Computed values

When zinc-blende SiGe (+1% biaxial strain parallel to (001)) is calculated with GFN1-xTB (tight binding), the energy difference ΔE with respect to the unstrained lattice is 1.642 meV/atom and the mean in-plane normal stress in the tension-positive convention is 1.112 GPa.
When Ga<sub>2</sub>AlN<sub>3</sub> [P3m1, trigonal] (+2% biaxial strain in (0001), no Poisson relaxation) is calculated with PBEsol, the energy difference ΔE with respect to the unstrained lattice is 12.77 meV/atom and the mean in-plane normal stress in the tension-positive convention is 9.032 GPa.
We ran MACE-MPA-0 (machine-learned potential) on Pt2Al3 [P-3m1] (+1% uniaxial strain along [0001]) and found that its energy difference ΔE with respect to the unstrained lattice is 0.925 meV/atom and its axial stress under uniaxial loading (tensile positive) is 1.819 GPa.
We ran LAK on galena (PbS) [Fm-3m] (+3% biaxial strain in the (001) plane) and found that its energy difference ΔE with respect to the unstrained lattice is 18.31 meV/atom and its mean in-plane normal stress in the tension-positive convention is 3.197 GPa.
When rhombohedral GeTe (+2% biaxial strain in (0001), no Poisson relaxation) is calculated with PET-OMAD-S (machine-learned potential), the energy difference ΔE with respect to the unstrained lattice is 6.993 meV/atom and the mean in-plane normal stress in the tension-positive convention is 2.017 GPa.
We ran PBEsol on GaAlSb<sub>2</sub> [P-4m2, tetragonal] (+2.25% biaxial strain in (001), no Poisson relaxation) and found that its energy difference ΔE with respect to the unstrained lattice is 10.14 meV/atom and its mean in-plane normal stress in the tension-positive convention is 2.435 GPa.
We ran PET-OMAD-S (machine-learned potential) on MoP [P-6m2, hexagonal] (-1.5% [1-100] uniaxial strain) and found that its energy difference ΔE with respect to the unstrained lattice is 2.125 meV/atom and its axial stress under uniaxial loading (tensile positive) is -3.276 GPa.
We ran PET-MAD-S 1.6 (machine-learned potential) on rock-salt MgSe [Fm-3m, cubic] (+1.5% [110] uniaxial strain) and found that its energy difference ΔE with respect to the unstrained lattice is 1.525 meV/atom and its axial stress under uniaxial loading (tensile positive) is 1.611 GPa.
We ran GFN1-xTB (tight binding) on InGaAlP3 [P3m1] (+1.6% uniaxial strain along [0001]) and found that its energy difference ΔE with respect to the unstrained lattice is 2.102 meV/atom and its axial stress under uniaxial loading (tensile positive) is 1.813 GPa.
We ran PBE+rVV10L on brucite MgH<sub>2</sub>O<sub>2</sub> (-1% [11-20] uniaxial strain) and found that its energy difference ΔE with respect to the unstrained lattice is 0.495 meV/atom and its axial stress under uniaxial loading (tensile positive) is -1.509 GPa.
We ran r2SCAN on K<sub>2</sub>PdBr<sub>4</sub> [P4/mmm, tetragonal] ([001] axis strained by +3%, remaining dimensions unchanged) and found that its energy difference ΔE with respect to the unstrained lattice is 1.770 meV/atom and its axial stress under uniaxial loading (tensile positive) is 0.604 GPa.
We ran PBE+D3(BJ) on InAlPAs [P3m1] (+1.5% biaxial strain in the (0001) plane) and found that its energy difference ΔE with respect to the unstrained lattice is 4.938 meV/atom and its mean in-plane normal stress in the tension-positive convention is 2.119 GPa.
We ran PBE on ZnGeN<sub>2</sub> [R-3m, rhombohedral] (-3.6% biaxial strain parallel to (0001)) and found that its energy difference ΔE with respect to the unstrained lattice is 41.72 meV/atom and its mean in-plane normal stress in the tension-positive convention is -20.07 GPa.
We ran PET-MAD-S 1.6 (machine-learned potential) on KZnSb [P-6m2, hexagonal] (+4.5% biaxial strain parallel to (0001)) and found that its energy difference ΔE with respect to the unstrained lattice is 37.26 meV/atom and its mean in-plane normal stress in the tension-positive convention is 3.835 GPa.
When GaAlN<sub>2</sub> [R-3m, rhombohedral] (-0.8% [0001] uniaxial strain) is calculated with PET-MAD-S 1.6 (machine-learned potential), the energy difference ΔE with respect to the unstrained lattice is 1.070 meV/atom and the axial stress under uniaxial loading (tensile positive) is -4.831 GPa.
We ran SevenNet-l3i5 (machine-learned potential) on Mo [Im-3m, cubic] (shear strain of +2.25% between the [110] and [001] directions) and found that its energy difference ΔE with respect to the unstrained lattice is 0.413 meV/atom and its shear stress is 0.376 GPa.
When 2H-SnS2 [P-3m1] (+1% biaxial strain in the (0001) plane, other dimensions held) is calculated with PET-OMat-S+D3(BJ) (machine-learned potential), the energy difference ΔE with respect to the unstrained lattice is 2.167 meV/atom and the mean in-plane normal stress in the tension-positive convention is 1.503 GPa.
When rock-salt TiC [Fm-3m] (+2.25% shear strain between [110] and [001]) is calculated with GFN1-xTB (tight binding), the energy difference ΔE with respect to the unstrained lattice is 2.155 meV/atom and the shear stress is 3.117 GPa.
We ran GFN1-xTB (tight binding) on zinc-blende GaAs [F-43m, cubic] (-3% biaxial strain parallel to (001)) and found that its energy difference ΔE with respect to the unstrained lattice is 12.02 meV/atom and its mean in-plane normal stress in the tension-positive convention is -2.803 GPa.
When GaBAs2 [R3m] (+2.4% biaxial strain in the (0001) plane) is calculated with PET-OMat-S (machine-learned potential), the energy difference ΔE with respect to the unstrained lattice is 10.75 meV/atom and the mean in-plane normal stress in the tension-positive convention is 3.713 GPa.
We ran EAM (force field) on alpha-Al (+0.8% biaxial strain parallel to (111)) and found that its energy difference ΔE with respect to the unstrained lattice is 0.822 meV/atom and its mean in-plane normal stress in the tension-positive convention is 0.993 GPa.
When rock-salt CaSe [Fm-3m] (+2.4% biaxial strain in the (001) plane, other dimensions held) is calculated with SevenNet-0 (machine-learned potential), the energy difference ΔE with respect to the unstrained lattice is 9.638 meV/atom and the mean in-plane normal stress in the tension-positive convention is 2.276 GPa.
We ran PET-MAD-S 1.6 (machine-learned potential) on zinc-blende AlAs [F-43m, cubic] (+1.5% [111] uniaxial strain) and found that its energy difference ΔE with respect to the unstrained lattice is 2.009 meV/atom and its axial stress under uniaxial loading (tensile positive) is 1.863 GPa.
We ran PET-MAD-S 1.6 (machine-learned potential) on α-quartz SiO<sub>2</sub> (+3% biaxial strain in (0001), no Poisson relaxation) and found that its energy difference ΔE with respect to the unstrained lattice is 6.449 meV/atom and its mean in-plane normal stress in the tension-positive convention is 2.404 GPa.